compound, space group, system, theory, result
tungstic oxide, P2₁/c, Au(W), DFT-r2SCAN, "d_min(Au–O), q = 0 1.92 angstrom; Au displacement from the ideal lattice site, charge state 0 0.74 angstrom; d_min(Au–O), q = -1 1.96 angstrom; Au displacement from the ideal lattice site, charge state -1 0.19 angstrom; d_min(Au–O), q = -3 1.96 angstrom; Au displacement from the ideal lattice site, charge state -3 0.32 angstrom"
rhombohedral barium titanium oxide, R3m, Au(Ba), DFT-HSE06, "d_min(Au–O), q = +3 1.89 angstrom; Au displacement from the ideal lattice site, charge state +3 1.00 angstrom; d_min(Au–O), q = +1 1.99 angstrom; Au displacement from the ideal lattice site, charge state +1 1.47 angstrom; d_min(Au–O), q = -1 2.61 angstrom; Au displacement from the ideal lattice site, charge state -1 0.29 angstrom"